Simulation summary

[DFT-r2SCAN] amorphous 1:4:1 indium-gallium-zinc oxide, Zn atom (bonded to 3 O; to 4 O without the defect; 1.68 Å from the defect) at an O vacancy (charge 0; the missing O was bonded to 2 Ga and 1 Zn; nearest metals Ga at 1.6 Å, Zn at 1.7 Å, Ga at 2.2 Å, Ga at 2.6 Å and In at 3.3 Å) (remark: not checked against measurements; a learned potential made the glass; with the core hole its sign may differ): initial-state Zn 1s core-level binding energy shift relative to the Zn average in the defect-free film = 0.31 eV, defect-induced initial-state shift in the Zn 1s binding energy of the same atom = 0.63 eV
[DFT-r2SCAN] ZrSi2 (Cmcm), substrate-free layer, 0.99 nm thick, parallel to the (010) plane, 6 atomic layers thick, Si surface and Zr subsurface layers on each side, 2.14 Å apart before relaxation (remark: this method missed its lab check on elements' work functions): work function = 5.40 eV
[DFT-r2SCAN] baddeleyite-type HfO2, N_O–Ba_Hf, defect charge -1, O site with CN = 3, host d(O–Hf) = 2.04–2.14 Å (remark: such values missed their lab check, which had only other elements; the frozen core may make Hf's shifts 10 to 20% too large): initial-state Hf 4f BE shift vs. pristine bulk (one atom, 2.4 Å from defect center) = -0.54 eV, initial-state Hf 4f BE shift vs. pristine bulk (one atom, 2.5 Å from defect center) = -0.37 eV, initial-state Hf 4f BE shift vs. pristine bulk (one atom, 3.4 Å from defect center) = -0.07 eV
[r²SCAN+rVV10] short-circuited Ir(110)/Pca2_1-ZrO2(001)/Ir(110) heterostructure, 8 cation planes thick, fcc Ir strained to fit the film, abrupt single-domain model, polarization counted from cubic fluorite, polarized from bottom to top, with one O moved from the film's outermost layer into the electrode at the top interface, one per 80 Å², neutral cell, planes counted from the interface that the polarization points away from (remark: not checked against measurements; an electrode reconstructed; the defect may be spread over several sites): out-of-plane polar displacement of cations relative to anions in cation layer 2 = 0.31 angstrom, out-of-plane polar displacement of cations relative to anions in cation layer 3 = 0.32 angstrom, out-of-plane polar displacement of cations relative to anions in cation layer 4 = 0.32 angstrom, out-of-plane polar displacement of cations relative to anions in cation layer 5 = 0.32 angstrom, out-of-plane polar displacement of cations relative to anions in cation layer 6 = 0.33 angstrom, out-of-plane polar displacement of cations relative to anions in cation layer 7 = 0.34 angstrom
[rev-vdW-DF2] Ti(N(CH3)2)Cl adsorbed on Si/Ti-terminated C54-TiSi2(131) (axes a < b < c): q_ads (Bader) = 0.11 e, adsorption-induced work function change at a coverage of one adsorbate per 1.11 nm² = -0.46 eV, upper end of the adsorbate's harmonic vibrational spectrum = 3008 cm^-1
[ωB97M-V/SMD//B3LYP-D4] cleavage of the Mo–O bond by H3PO4 in water for the MoO2(OH)-OMoO2OH cluster model of MoO3, no additional explicit waters, 1 M etchant, path with the incoming group binding the metal first (remark: this method missed its lab check; includes the metal's uptake of water; the metal may hold too few waters; forms with a further bridge, which can be much lower, were left out): G_rel of the product complex (25 °C, reference: infinitely separated reactants) = 13.9 kJ mol⁻¹
[optB88-vdW//rev-vdW-DF2] Ru(acac)2 adsorbed on Al-terminated RuAl(100) precovered with 13.6 O per nm², 1.61 nm² cell, acac: acetylacetonate (remark: the same calculation in rev-vdW-DF2 missed its lab check on clean surfaces; the surface itself rearranges; the layer rearranges into a lower form than its reference; an adsorbed state may be short-lived; the layer has a lower arrangement that the search missed; the search may have missed a lower arrangement of the layer; may include a further rebuilding of the surface): formation energy (reference phases: Ru(s), CH4(g), H2O(g), H2(g)) = 9.41 eV
[HSE06 on r²SCAN+rVV10 geometries] orthorhombic antipolar ZrO2 (space group No. 61, Pbca) containing lanthanum on 12.5% of its cation sites and charge-balancing oxygen vacancies on 3.12% of its O sites, εxx = εyy = -2% referred to the polar phase's (111) plane, this phase's own lowest-energy orientation, one SQS realization, Zr28La4O62 (remark: not checked against measurements): calculated VBM–CBM gap (counting any defect levels) = 5.2 eV
[rev-vdW-DF2] bare α-Al2O3(0001), ordered monolayer of the carboxylic acid C7H5F9O2 (R-COOH → RCOO* + H*, R = 1H,1H,2H,2H-perfluorohexyl, H* on a surface anion), 3.41 molecules per nm², 2 per cell (remark: this kind of calculation missed its lab check): SAM thickness (uncoated surface's top atom to molecules' top atom, H atoms excluded) = 9.6 angstrom
[HISS] GaN, Zn_Ga–Mg_Ga, total magnetic moment 1 μB for q = -1 and 0 μB for q = -2 (remark: the pair isn't bound at some charges; this method missed its lab check): (-1/-2) charge transition level above the VBM = 1.37 eV, (-1/-2) charge transition level below the CBM = 2.69 eV
[DD-PBE0 on HSE06 geometries] monoclinic ZrO2 (P21/c), Co_Zr defect, charge +2, spin 5/2, about C1 symmetry, nucleus: O with 1 Co at 2.08 Å and 3 Zr at 2.11 to 2.23 Å, 2.08 Å from the atom with the most spin (remark: a lower, rearranged state exists; the ground state is unsure): isotropic hyperfine interaction with the oxygen-17 nucleus = -12.5 MHz, anisotropic part b of the ¹⁷O hyperfine interaction (A∥ = a_iso + 2b) = -3.64 MHz, ¹⁷O quadrupolar coupling constant CQ = -2.20 MHz, integrated spin magnetization in the atom's Voronoi volume = 0.106 electrons
[DFT-HSE06] interstitial H in amorphous In-W oxide (In:W = 5:1), mean over 11 sites with 3 In around the hydroxyl's O (remark: a learned potential made the glass; not checked against measurements): lowest one-hop O–O proton transfer barrier, q = +1 = 0.88 eV
[DFT-r2SCAN] Ga-Zn-O in the amorphous phase (Ga:Zn at. ratio 2:1), O atom (bonded to 2 Ga and 1 Zn; 2.81 Å from the defect) at an O vacancy (charge +2; the missing O was bonded to 3 Ga; nearest metals Ga at 2.3 Å, Ga at 2.4 Å, Ga at 2.7 Å, Zn at 2.9 Å and Ga at 3.1 Å) (remark: such values missed their lab check; a learned potential made the glass; includes a lasting rearrangement of the glass; the sign means little, as η is near 1): ¹⁷O NMR quadrupolar coupling parameter C_Q = -3.37 MHz, EFG asymmetry parameter η = 1
[ωB97M-V/SMD//B3LYP-D4] the first transition state in the aqueous cleavage of the Si-N bond of SiF3-NHSiH3 (a cluster model of silicon nitride) by acid hydrolysis with H3O⁺, 6 further explicit waters, etchant at 1 mol/L, associative path; at this point: Si-O forms: WBI of the Si–N bond to the leaving group = 0.85, IAO charge on the central Si atom = 2.01 e, IAO-derived partial atomic charge on the N being displaced = -1.20 e, Wiberg bond order of the Si–O bond being formed = 0.21
[HSE06 on r²SCAN geometries] amorphous 4:2:3 indium-gallium-zinc oxide, O atom (bonded to 3 In and 1 Ga; 3.77 Å from the defect) at an O vacancy holding one H (charge -1; as H on metal; the missing O was bonded to 3 In and 1 Zn; nearest metals In at 2.0 Å, In at 2.0 Å, Zn at 2.3 Å, In at 2.7 Å and Zn at 3.2 Å) (remark: such values missed their lab check; a learned potential made the glass; it may ionize in a larger cell; metals trap two of the electrons, and in HSE06 such forms are almost never as stable as charge +1): ¹⁷O NMR quadrupolar coupling parameter C_Q = 3.08 MHz
[HSE06 on r²SCAN+rVV10 geometries] wurtzite AlN with 8.33% Ca and 8.33% Hf on the cation sublattice, Al40Ca4Hf4N48 SQS (one configuration), (0001) film strained biaxially by +3%, homogeneous +P to -P or reverse switching through the layered hexagonal structure (remark: not checked against measurements): ferroelectric switching barrier = 181.1 meV per formula unit